{"formula": "insertion SnCl2(g) + SiHCl(g) → Sn(SiHCl2)Cl(g)", "xc": "ωB97X-D3(BJ)", "r(Sn···Cl) in the product (cleaved bond) [Å]": 3.21, "Sn–Cl Mayer bond order in the product (broken bond)": 0.15, "new Sn–Si bond length in the product [Å]": 2.58, "MBO(Sn–Si) for the new bond in the product": 0.89, "new Si–Cl bond length in the product [Å]": 2.10, "MBO(Si–Cl) for the new bond in the product": 1.04}